DFT results

1. Cs2KLi3Se3O12 in No. 44: SCAN+rVV10 effective mass of electrons 0.62 m_e
2. Rb2CuAuCl6 in I4/mmm, neutral Cl-on-Au antisite, 40-atom cell: TASK (remark: doubtful) largest atomic spin magnetic moment 0.295 μB
3. wurtzite zinc telluride in No. 186, substitutional Bi impurity at the Zn site, 1 of 18 replaced: DFT-LDA (remark: doubtful: the moment doesn't fit the electron count, so bands are partly filled on this k-mesh) total spin magnetic moment of the cell 0.665 μB, largest atomic spin magnetic moment 0.365 μB
4. TiPtTe4 in No. 164, substitutional Bi impurity at the Te site (next to 3 Ti), 1 of 16 replaced: r2SCAN+D3(BJ) substitution energy 1.15 eV
5. ZrMoO4 in No. 141, (110) facet, film thickness 7.0 Å: TM electron affinity 2.90 eV
6. Mg4RhAg3 in No. 123: PBEsol+DMFT calculated band gap 0.00 eV
7. Sc4TiIn5 in P4/mmm, (110) surface, 6.6 Å film: HISS (remark: doubtful) electron work function 3.95 eV
8. tetragonal sodium borohydride in No. 137, (110) facet, film thickness 9.0 Å: TPSS E_vac − E_VBM 7.28 eV